Formula & Symmetry & Case & Theory & n(0) (HSE06, IPA) & Long-wavelength birefringence in the independent-particle approximation with HSE06 bands & experiment \\
\hline
niningerite (MgS) & - & wavelength: 193 & HSE06 with independent particles, at long wavelengths & 2.22 & 0.000 & refractive index 2.268 (at 589 nm, 298 K) \\
2H-SnS2 & - & wavelength: 662 & HSE06 with independent particles, at long wavelengths & 2.63 & 0.087 & refractive index 2.85 (at 589 nm, middle principal value), size of the birefringence 0.69 (CdI2 type, single crystal, at 690 nm) \\
spinel MgRh2O4 & Fd-3m & wavelength: 193 & HSE06 with independent particles, at long wavelengths & 2.23 & 0.000 & - \\
Ba3LaSb3 & R3c, No. 161 & wavelength: 365 & HSE06 with independent particles, at long wavelengths & 3.24 & 0.054 & - \\
Mn3NbO8 & P1, No. 1 & wavelength: 193 & HSE06 with independent particles, at long wavelengths & 2.48 & 0.194 & - \\
ScGaO3 & P63cm, No. 185 & wavelength: 589 & HSE06 with independent particles, at long wavelengths & 1.91 & 0.019 & - \\
Nd2SnS4 & I-42d, No. 122 & wavelength: 193 & HSE06 with independent particles, at long wavelengths & 2.93 & 0.071 & - \\
Hg5CdS6 & C2, No. 5 & wavelength: 193 & HSE06 with independent particles, at long wavelengths & 2.41 & 0.223 & - \\
LuBi3O6 & Pc & wavelength: 193 & HSE06 with independent particles, at long wavelengths & 2.28 & 0.097 & - \\
ScNbO4 & I41md, No. 109 & wavelength: 193 & HSE06 with independent particles, at long wavelengths & 2.13 & 0.100 & - \\
PbNd2S4 & I-42d & wavelength: 193 & HSE06 with independent particles, at long wavelengths & 2.83 & 0.054 & - \\
GaP & - & wavelength: 689 & HSE06 with independent particles, at long wavelengths & 2.87 & 0.000 & refractive index 3.3 (at 650 nm) \\
CuAlGe2As4 & I-4, No. 82 & wavelength: 193 & HSE06 with independent particles, at long wavelengths & 3.43 & 0.028 & - \\
ScSiTe3 & R-3 & wavelength: 500 & HSE06 with independent particles, at long wavelengths & 3.09 & 0.280 & - \\
ZnSnO2 & Pca21 & wavelength: 589 & HSE06 with independent particles, at long wavelengths & 2.09 & 0.007 & - \\
2H-ZnS & - & wavelength: 193 & HSE06 with independent particles, at long wavelengths & 2.22 & 0.016 & ZnS (cubic, F-43m): refractive index 2.36 (polycrystal, at 600 nm, CVD, hot isostatically pressed, multispectral grade); ZnS (wurtzite, P63mc): size of the birefringence 0.004 (single crystal, at 1400 nm) \\